| Formula | System | Functional | Remark | Quadrupole coupling C_Q of ¹⁷O [MHz] |
|---|---|---|---|---|
| InGaZnO4 (amorphous) | O atom (bonded to 1 In, 1 Ga and 2 Zn; 3.63 Å from the defect) at an O vacancy (charge 0; the missing O was bonded to 1 In, 1 Ga and 1 Zn; nearest metals Ga at 1.7 Å, Zn at 1.8 Å, In at 2.4 Å, Zn at 3.2 Å and In at 3.4 Å) | HSE06 on r²SCAN geometries | such values missed their lab check; a learned potential made the glass | -2.87 |